r²SCAN+rVV10 run on organosilicate glass (SiCOH) with two methyl groups to three Si (modelled as Si27C18O45H54), reaction Si-CH3 + HCl → Si-Cl + CH4 of one molecule with one Si-CH3 bond, at one 1.85 Å bond picked for a low product, with the attacked Si bonded to 3 O and 1 C, and the leaving C to 3 H and 1 Si at angles of 111°, 111° and 111° to the bond, at the transition state (remark: the glass is a bond-switching model) finished: imaginary vibrational frequency with the remaining glass atoms frozen = 282 cm⁻¹, Si···C separation of the attacked centre and the leaving atom = 2.32 angstrom, Si(attacked)–Cl(molecule) distance = 3.05 angstrom, distance between the attacking molecule's chlorine and the transferring hydrogen = 1.90 angstrom, leaving C–transferred H separation = 1.20 angstrom
r²SCAN+rVV10 run on organosilicate glass (SiCOH) with CH3/Si = 1 (Si22C22O33H66 model), reaction Si-O + H2 → Si-H + H-O of one molecule with one Si-O bond, TS, one typical site with d(Si–O) = 1.63 Å and ∠Si–O–Si = 133° before reaction, attacked Si bound to 3 O + 1 C, leaving O to 2 Si (remark: the glass is a bond-switching model) finished: imaginary vibrational frequency with the remaining glass atoms frozen = 892 cm⁻¹, Si···O separation of the attacked centre and the leaving atom = 1.90 angstrom, Si(attacked)–H(attacking, from the molecule) distance = 1.70 angstrom, distance between the attacking H of the molecule and the transferred H = 1.15 angstrom, leaving O–transferred H separation = 1.11 angstrom
r²SCAN+rVV10 run on hydrogenated amorphous silicon carbide (SiC:H) with 42% H (modelled as Si40C44H60), reaction Si-H + NH3 → Si-NH2 + H2 of one molecule with one Si-H bond, at one 1.5 Å bond picked for a low product, with the attacked Si bonded to 1 H and 3 C, and the leaving H to 1 Si, at the transition state (remark: the glass is a bond-switching model; other bonds change too) finished: imaginary vibrational frequency with the remaining glass atoms frozen = 544 cm⁻¹, Si···H separation of the attacked centre and the leaving atom = 2.73 angstrom, Si(attacked)–N(molecule) distance = 1.78 angstrom, distance between the attacking molecule's nitrogen and the transferring hydrogen = 1.28 angstrom, r(H···H) between the transferring and leaving atoms = 0.95 angstrom
r²SCAN+rVV10 run on hydrogenated amorphous silicon carbonitride (SiCN:H) with 39% H (modelled as Si36N22C28H54), reaction Si-CH3 + NH3 → Si-NH2 + CH4 of one molecule with one Si-CH3 bond, at one 1.87 Å bond picked as typical, with the attacked Si bonded to 2 N and 2 C, and the leaving C to 3 H and 1 Si at angles of 107°, 111° and 115° to the bond, at the transition state (remark: the glass is a bond-switching model) finished: imaginary vibrational frequency with the remaining glass atoms frozen = 476 cm⁻¹, Si···C separation of the attacked centre and the leaving atom = 2.69 angstrom, Si(attacked)–N(molecule) distance = 1.83 angstrom, distance between the attacking molecule's nitrogen and the transferring hydrogen = 1.06 angstrom, leaving C–transferred H separation = 1.78 angstrom